DFT results

At the PET-OMat-S (machine-learned potential) level, rhombohedral ordered AlP0.5As0.5 in R-3m, rhombohedral (+1.6% biaxial strain in the (0001) plane) shows a volume of 17.8 Å3/atom.
According to r2SCAN, MgGeP2O8 in C2/m (-2% uniaxial strain along [001]) has a volume of 10.3 Å3/atom.
According to PBEsol, orthorhombic Br4K2NaTl in Cmmm, orthorhombic has a volume of 32.8 Å3/atom.
According to BLYP, tetragonal AuPdZr4 in I422, tetragonal has a volume of 21.7 Å3/atom.